DFT results

Q: What does GGA-PBE give for the (001) surface of wilkmanite (Ni3Se4) [C2/m] (10.5 Å film)?
A: The density of states within about 0.2 eV of the Fermi energy is 0.680 states/eV per atom.

Task: estimate the GGA-PBEsol result for monoclinic Sb₂AsS₂ [No. 12].
Answer: formation enthalpy -0.19 eV per atom